Computed values

monolayer ZrSe3 on Pd(111) / r²SCAN+rVV10 (remark: the sheet didn't stay whole) / rigid work of separation: 1.78 J/m^2 / interface distance d: 2.24 Å / contact work function: 5.36 eV / ΔE_vac on adding the sheet: -0.370 eV
Pd(111) on CaMoO4(001) (scheelite structure) / r²SCAN+rVV10 (remark: this method failed a lab check: a work of adhesion's change between two substrates) / work of separation: 0.830 J/m^2 / effective work of adhesion min(W_sep, 2γ_metal): 0.829 J/m^2 / angle of contact: 124 °
Pm-3m MgAg(110) on F-43m SiGe(110) / r²SCAN+rVV10 / minimum atom–atom distance between film and substrate: 2.57 Å / interface dipole: -0.736 eV
R-3m Ba2PCl(0001) on a P63/mmc BaAgSb(0001) substrate, lattice match 3 / r²SCAN+rVV10 / work of separation: 0.463 J/m^2 / minimum atom–atom distance between film and substrate: 3.09 Å / interface dipole: 1.19 eV
VZn2 [I4/mmm, #139] / r²SCAN+rVV10 / work of adhesion to the MgO(001) surface from r2SCAN with the rVV10 van der Waals correction: 0.58 J/m^2 / interfacial energy with MgO(001) (r2SCAN+rVV10): 2.26 J/m^2 / wetting ratio with the (001) surface of MgO calculated using r2SCAN with rVV10 nonlocal correlation: 0.18
AlAs/AlAs0.625Sb0.375 interface, pseudomorphic on AlAs0.8125Sb0.1875(001) / HSE06 + SOC / conduction band offset (AlAs0.625Sb0.375 relative to AlAs): 0.129 eV / valence band offset (AlAs relative to AlAs0.625Sb0.375): -0.530 eV / calculated bandgap of AlAs: 1.84 eV / calculated bandgap of AlAs0.625Sb0.375: 1.44 eV
Cmc21 ZrGeTe4(010) on a Fm-3m SrF2(111) substrate, lattice match 2 / r²SCAN+rVV10 / work of separation: 0.170 J/m^2 / minimum atom–atom distance between film and substrate: 2.95 Å / interface dipole: 0.000329 eV
amorphous Sr2Ta2O7 on 4H-SiC / dielectric-dependent PBE0 (remark: a learned potential made the glass) / calculated gate dielectric bandgap: 6.27 eV
F-43m ScPtSb(110) on a C2/c LuNbO4(110) substrate / r²SCAN+rVV10 / work of separation: 1.22 J/m^2 / minimum atom–atom distance between film and substrate: 2.05 Å / interface dipole: 1.81 eV
W/GaAs(110) metal-semiconductor junction / r²SCAN with HSE06 band edges (remark: this method failed a lab check: a barrier's change between two contacts on one III–V crystal; this method failed a lab check: a barrier's change between two nitrides or other such compounds on Si or Ge) / electron Schottky barrier: 0.368 eV / hole Schottky barrier: 0.857 eV [expt.: W on GaAs: Schottky barrier for electrons = 0.8 eV ((110) face, 300 K, n-type, atomically clean surface, photoresponse)]
Fm-3m NdSb(100) on I4/mcm KN3(112) / r²SCAN+rVV10 with HSE06 band edges (remark: this method failed a lab check: a barrier's change between two metals on one substrate; 4f levels left out) / electron Schottky barrier: 2.10 eV / hole Schottky barrier: 3.42 eV
Fm-3m MgS(100)/I-42d CuInSe2(103) interface / r²SCAN+rVV10 with HSE06 band edges / valence band offset (MgS relative to CuInSe2): -1.42 eV / conduction band offset (MgS relative to CuInSe2): 1.67 eV
AgBC4N4 [P-43m, #215] / HSE / calculated direct band gap: 6.09 eV
P42/mnm TiO2(101) on a P-31m SrSb2O6(10-11) substrate, lattice match 2 / r²SCAN+rVV10 / work of separation: 1.27 J/m^2 / minimum atom–atom distance between film and substrate: 1.88 Å / interface dipole: 0.0146 eV
a-HfSiO4 on top of 4H-SiC / r²SCAN with hybrid band edges (remark: a learned potential made the glass) / valence band offset (4H-SiC relative to HfSiO4): 2.86 eV
R-3m RbPrSe2(10-14)/F-43m ZnTe(110) interface / r²SCAN+rVV10 with HSE06 band edges (remark: 4f levels left out) / valence band offset (RbPrSe2 relative to ZnTe): -0.650 eV / conduction band offset (RbPrSe2 relative to ZnTe): -0.169 eV
P63/mmc Re(0001) on Fm-3m ZrO2(111) / r²SCAN+rVV10 with HSE06 band edges (remark: this method failed a lab check: a barrier's change between two metals on one substrate) / electron Schottky barrier: 1.34 eV / hole Schottky barrier: 3.65 eV
InAs0.9375P0.0625/InP interface, pseudomorphic on GaP0.25Sb0.75(110) / HSE06 + SOC / conduction band offset (InP relative to InAs0.9375P0.0625): 0.322 eV / valence band offset (InAs0.9375P0.0625 relative to InP): 0.513 eV / calculated bandgap of InAs0.9375P0.0625: 0.418 eV / calculated bandgap of InP: 1.25 eV
F-43m CdTe(100)/Fm-3m NaF(100) interface / r²SCAN+rVV10 with HSE06 band edges / valence band offset (CdTe relative to NaF): 4.60 eV / conduction band offset (CdTe relative to NaF): -2.95 eV
Pnma LaRhO3(001)/F-43m GaAs(110) interface / r²SCAN+rVV10 with HSE06 band edges / valence band offset (LaRhO3 relative to GaAs): -0.892 eV / conduction band offset (LaRhO3 relative to GaAs): -0.0518 eV
Fdd2 Y3Ge5(010) contact to P-3m1 Ge2As2Te5(0001) / r²SCAN+rVV10 with HSE06 band edges (remark: this method failed a lab check: a barrier's change between two metals on one substrate) / electron Schottky barrier: -0.0462 eV / hole Schottky barrier: 0.498 eV
Fm-3m LiF(100)/Cmce Ba2PdF6(100) interface / r²SCAN+rVV10 with HSE06 band edges / valence band offset (LiF relative to Ba2PdF6): -1.62 eV / conduction band offset (LiF relative to Ba2PdF6): 6.20 eV
Fm-3m LaSe(100) on a C2/m NbAs2(10-1) substrate / r²SCAN+rVV10 / work of separation: 1.50 J/m^2 / minimum atom–atom distance between film and substrate: 2.85 Å / work function of LaSe minus that of NbAs2: -2.79 eV
PtGe2/SiGe(100) metal-semiconductor junction / r²SCAN with HSE06 band edges / electron Schottky barrier: 0.867 eV / hole Schottky barrier: 0.168 eV
P41212 TeO2(101)/P-31m CaSb2O6(11-20) interface / r²SCAN+rVV10 with HSE06 band edges / valence band offset (TeO2 relative to CaSb2O6): 1.56 eV / conduction band offset (TeO2 relative to CaSb2O6): 0.883 eV
BeTa deposited on a-HfO2 / r²SCAN with HSE06 band edges (remark: a learned potential made the glass; doubtful) / hole Schottky barrier: 4.19 eV
SrSn0.5Ti0.5O3/SrTiO3 interface, pseudomorphic on SrSn0.5Ti0.5O3(001) / a dielectric-dependent hybrid + SOC / valence band offset (SrSn0.5Ti0.5O3 relative to SrTiO3): -0.647 eV / calculated bandgap of SrSn0.5Ti0.5O3: 5.25 eV / calculated bandgap of SrTiO3: 3.39 eV
Zn4Se3S [P-43m] / r²SCAN / B0: 68 GPa
monolayer PbI2 on Ti(0001) / r²SCAN+rVV10 with HSE06 band edges (remark: the sheet didn't stay whole; this method failed a lab check: a barrier's change between two contacts, against spectra) / hole Schottky barrier: 1.47 eV
TiMo7 [P4/mmm, #123] / r²SCAN / V/N: 15.6 Å3/atom
2D heterostructure Mo0.75W0.25Te2/ZrNCl / r²SCAN+rVV10 / interface binding energy: 14.0 meV Å⁻² / interlayer separation: 3.59 Å / interface dipole: 0.106 eV
P4/nmm SnO(001) on a P-4m2 Ga2AsP(112) [zincblende (110)] substrate, lattice match 4 / r²SCAN+rVV10 / work of separation: 0.252 J/m^2 / minimum atom–atom distance between film and substrate: 2.69 Å / interface dipole: -0.344 eV